First-principles data

MoFeCuIn (P4mm) was studied in DFT-PBE, where its net spin moment equals 0.53 Bohr magnetons per atom.
Within DFT-PBE, TiVCN (P3m1, #156) is found to have a net spin moment of 0.21 Bohr magnetons per atom.
Within TPSS, La2RuAlO6 (P4/mmm) is found to have a net spin moment of 0.00 Bohr magnetons per atom.
Within DFT-PBEsol, Re₃Co₅ (Pmm2, #25) (+2.4% (010) biaxial strain, out-of-plane dimension fixed) is found to have a net spin moment of 0.63 Bohr magnetons per atom.
Au₂CoIn (P3m1, #156) (constrained to the Au₂AgIn lattice) was studied in MS2, where its net spin moment equals 0.46 Bohr magnetons per atom.
BaMn₂Bi₂ (I4/mmm, #139) (+2.4% (100) biaxial strain) was studied in DFT (LDA), where its net spin moment equals 0.00 Bohr magnetons per atom.
Within rev-vdW-DF2, manganese phosphorus trisulfide (MnPS₃) (C2/m, #12) (+1% (001) biaxial strain) is found to have a net spin moment of 0.00 Bohr magnetons per atom.
YCr₅Fe₇ (Imm2, #44) (+2% (001) biaxial strain) was studied in rSCAN (remark: doubtful), where its net spin moment equals 0.74 Bohr magnetons per atom.
Within DFT (LDA), Mn₂Te₃ (R3̄c, #167) (-1.6% (0001) biaxial strain) is found to have a net spin moment of 0.00 Bohr magnetons per atom.
MnCo₂Pt₃Ni₂ (P4mm, #99) was studied in DFT-r2SCAN, where its net spin moment equals 1.26 Bohr magnetons per atom.
Within DFT-r2SCAN, Na₅Cr₂F₁₃ (C2/m, #12) is found to have a net spin moment of 0.20 Bohr magnetons per atom.
NiAs-type chromium monotelluride (P6₃/mmc, #194) ([112̄0] axis strained uniaxially by +2%) was studied in DFT-r2SCAN, where its net spin moment equals 2.00 Bohr magnetons per atom. Experimentally, unstrained CrTe (P63/mmc) has a saturation moment per atom of 1.25 μB.
Within DFT-PBEsol, FePt₂Pd (P4/mmm, #123) (constrained to the FePt₂Ni lattice) is found to have a net spin moment of 1.02 Bohr magnetons per atom.
Within DFT (LDA), PbRuO₃ (Pm3̄m, #221) is found to have a net spin moment of 0.19 Bohr magnetons per atom.
IrCo₂NiAl₄ (Pmm2, #25) was studied in DFT-PBE, where its net spin moment equals 0.10 Bohr magnetons per atom.
MnFe₄Co₃ (Pm, #6) ([001] axis strained uniaxially by -0.5%) was studied in DFT (LDA), where its net spin moment equals 2.05 Bohr magnetons per atom.